Simulation summary

transition-state theory on HSE06-D3(BJ)//r2SCAN+rVV10 run on Ge(110), with one H on each top Ge atom, etch step (*Ge)(*GeH)2GeI + I(g) → (*GeH)2GeI2 + *Ge• (I• breaking the Ge-Ge back bond), 1.36 nm² cell (remark: this method missed its lab check on barriers; its electronic state is in doubt; semilocal DFT tends to lower or remove radicals' barriers) finished: log10 k (k in s⁻¹) at 25 °C, starting from the adsorbed state = 3.7, log10 k (k in s⁻¹) at 250 °C, starting from the adsorbed state = 7.6, log10 k (k in s⁻¹) at 600 °C, starting from the adsorbed state = 9.7